{"formula": "rhombohedral Ge2TeSe", "sg": "R3m, rhombohedral", "case": "As dopant on a Ge site, site 3a at 0 0 0.17", "xc": "r2SCAN+rVV10 with HSE06 band edges", "acceptor ionization energy (0/−1) [eV]": 0.01, "(0/−1) thermodynamic transition level below the conduction band edge [eV]": 0.44}
{"formula": "bixbyite In2O3", "sg": "Ia-3, cubic", "case": "Vac_O-mediated C_O diffusion, neutral charge state", "xc": "hybrid DFT (HSE06)", "remark": "r2SCAN's barrier changed by -0.36 eV from the smaller supercell to the larger, so it may not be converged in the cell's size", "energy barrier for migration in at least the [1 1 1] direction [eV]": 1.97, "energy of the highest saddle point for an impurity jump [eV]": 1.97}
{"formula": "cubic Hg3ZnS4", "sg": "P-43m, cubic", "case": "S on the Hg site, in the growth that favours it most", "xc": "r2SCAN+rVV10 with HSE06 band edges", "formation energy for EF in the middle of the band gap [eV]": 1.53}
{"formula": "trigonal BiI3", "sg": "P-31m, trigonal", "case": "I vacancy defect", "xc": "r2SCAN+rVV10 with HSE06 band edges", "remark": "further charges may be stable", "(+1/−1) thermodynamic transition level above the valence band edge [eV]": 1.63, "(+1/−1) thermodynamic transition level below the conduction band edge [eV]": 1.25}